Calculations on rutile-type TiO2 with 2 substitutional Sr on the Ti sublattice and 2 vacancies on the O sublattice per 8-formula-unit cell (lowest arrangement found, stress-free, space group P1, the ideal rutile cell's axes a ≤ b) with r²SCAN+rVV10 (remark: this method missed its lab check; the rutile cell is probably only metastable; the rutile cell is partly reconstructed; functionals give different forms of the rutile cell; undoped rutile TiO2 comes out much too soft) yield a fraction of the c-axis ionic permittivity due to the soft mode of 0.13.
Calculations on the recoil ejection of HfF2 from the surface of initially bare monoclinic HfO2(-111), then modified (O replaced by 2 F: 10.7 per nm²) (kick along the outward normal to the group HfF2 as a whole, which has 4 Hf-F bonds to the surface and whose Hf lies 1.63 Å below the highest atom, 1.31 nm² cell at 0 K) with PBEsol on r²SCAN geometries (remark: not checked against measurements) yield a frozen-geometry removal energy E_rem of neutral HfF2 of 14.88 eV.
Calculations on the rearranged defect that replaces one Al with N in PtAl [P213] with PBEsol + defect scattering theory (remark: not checked against measurements; only the initial slope, as a whole at.% may add far less; may not be converged with the cell's size; less reliable, as a host atom has left its site; spin-orbit coupling would change it) yield a specific residual resistivity (dilute limit) of 192 μΩ cm per at.%.
With rev-vdW-DF2, we obtain for the band of the antisymmetric Zn-O stretch of O bonded to Hf and two Zn (one mode per cell) at the reacting site before the step O-H* + O-HfCl3* → (O)2HfCl2* + HCl (earlier: HfCl4 binds at O-H and loses Cl as HCl) on amorphous InGaZnO4 with 6.9 OH/nm² (1.2 nm² cell) (remark: not checked against measurements; one small patch, and a learned potential made the glass; less sure, as it couples to atoms that were held) an IR band intensity per simulation cell (electric field along the surface normal) of 0.4 km/mol.
Calculations on an In atom (with a share of the trapped electrons; neighbours O at 2.11, 2.22, 2.35, 2.45 and 2.49 Å; nearest metal In at 2.74 Å; 5.95 Å from the defect) at interstitial H (charge -1; as a hydroxyl; nearest metals Ga at 2.3 Å, Zn at 2.5 Å, Zn at 3.0 Å, In at 3.2 Å and Zn at 3.4 Å) in amorphous In-Ga-Zn-O (In:Ga:Zn = 1:3:2) with r2SCAN (remark: a learned potential made the glass; metals trap two of the electrons, and in HSE06 such forms are almost never as stable as charge +1) yield a sphere-projected s population difference for the same atom (defective minus defect-free) of 0.12.
With harmonic transition-state theory on RPBE//rev-vdW-DF2, we obtain for the elementary step CH3OH* → CH3O* + H* on CH2CHCHCH2-covered Mo(110) with 1.8 preadsorbed CH2CHCHCH2 per nm² (1.12 nm² cell) (remark: the layer has a lower arrangement that the search missed; any barrier to entering the layer is left out) a log10(reaction probability per collision from the gas) at 300 °C, site blocking by the layer ignored of -4.5.
With r2SCAN, we obtain for vacancy-mediated Be diffusion on the Zn sublattice in zinc-blende ZnS (path: the lowest for long-range travel, charge -2) (remark: not checked against measurements) a barrier height for migration of 1.65 eV, a pressure derivative of the migration barrier, dE_m/dP of 5.4 Å3, a strain derivative of the migration barrier for biaxial strain in the (001) plane (tensile positive), minimum over orientations of -60 meV/%, a highest slope of migration energy vs. tensile biaxial strain in the (001) plane among hop orientations of 19 meV/%, a minimum strain derivative of the migration barrier over orientations, uniaxial stress along [110] (tensile strain positive) of -47 meV/% and a highest change in migration barrier per unit tensile strain over all orientations, uniaxial stress along [110] of 25 meV/%.
With r2SCAN, we obtain for a Zn atom (bonded to 4 O; 2.97 Å from the defect) at an O vacancy holding two H (charge +2; as one H on metal and a hydroxyl; the missing O was bonded to 3 In; nearest metals In at 2.0 Å, In at 2.3 Å, In at 2.7 Å, Zn at 2.8 Å and In at 3.5 Å) in indium zinc oxide (amorphous, 5 In per 1 Zn) (remark: not checked against measurements; a learned potential made the glass; without the cell's charged background, about 0.2 eV higher per unit of positive charge; with the core hole its sign may differ) a ΔE_B(Zn 1s, initial state) with respect to the pristine-film Zn average of -0.03 eV and a Zn 1s binding energy shift in the initial-state approximation, relative to the same atom without the defect of 0.14 eV.